Computed values

[r2SCAN+rVV10] Li2CdSn [Fm-3m]: degree of elongation of the equilibrium particle shape = 1, flatness of the Wulff construction = 1, weighted surface energy of the Wulff shape = 0.70 J/m², formation energy at a particle size of 5 nm = -0.225 eV/atom, degree of sphericity of the equilibrium crystal habit = 0.95
[r²SCAN] ScU4N5 [I4/mmm, #139]: degree of elongation of the equilibrium particle shape = 1.01, flatness of the Wulff construction = 1, fraction of the Wulff shape covered by the predominant {hkl} family = 46 %, weighted surface energy of the Wulff shape = 1.351 J/m², formation energy at a particle size of 5 nm = -1.444 eV/atom
[r²SCAN] ScNi4P2 [P42/mnm]: degree of elongation of the equilibrium particle shape = 1, flatness of the Wulff construction = 1.05, weighted surface energy of the Wulff shape = 1.82 J/m², formation energy at a particle size of 5 nm = -0.688 eV/atom, degree of sphericity of the equilibrium crystal habit = 0.95, contribution of {001} to the surface area of the equilibrium crystal shape (ECS) = 3.7 %
[r²SCAN] Hf5ZrC4 [C2/m, #12]: degree of elongation of the equilibrium particle shape = 1.06, flatness of the Wulff construction = 1.075, fraction of the Wulff shape covered by the predominant {hkl} family = 57 %, weighted surface energy of the Wulff shape = 1.85 J/m², formation energy at a particle size of 5 nm = -0.596 eV/atom, degree of sphericity of the equilibrium crystal habit = 0.83
[r2SCAN+rVV10] Pd3S2 [R32, #155] (remark: with most of the surface rearranged): degree of elongation of the equilibrium particle shape = 1.03, flatness of the Wulff construction = 1, fraction of the Wulff shape covered by the predominant {hkl} family = 49 %, weighted surface energy of the Wulff shape = 0.82 J/m², formation energy at a particle size of 5 nm = -0.163 eV/atom, degree of sphericity of the equilibrium crystal habit = 0.95
[r²SCAN] PrCoSi [P4/nmm]: degree of elongation of the equilibrium particle shape = 1, flatness of the Wulff construction = 2.842, fraction of the Wulff shape covered by the predominant {hkl} family = 56 %, weighted surface energy of the Wulff shape = 0.87 J/m², formation energy at a particle size of 5 nm = -0.462 eV/atom, degree of sphericity of the equilibrium crystal habit = 0.76
[r2SCAN+rVV10] CuAlTe2 [I-42d]: degree of elongation of the equilibrium particle shape = 1.18, flatness of the Wulff construction = 1, fraction of the Wulff shape covered by the predominant {hkl} family = 44 %, weighted surface energy of the Wulff shape = 0.56 J/m², formation energy at a particle size of 5 nm = -0.277 eV/atom, degree of sphericity of the equilibrium crystal habit = 0.93
[r²SCAN] PbBiNi2O6 [R3, #146]: degree of elongation of the equilibrium particle shape = 1, flatness of the Wulff construction = 1.2, fraction of the Wulff shape covered by the predominant {hkl} family = 41 %, weighted surface energy of the Wulff shape = 0.81 J/m², formation energy at a particle size of 5 nm = -1.006 eV/atom, degree of sphericity of the equilibrium crystal habit = 0.93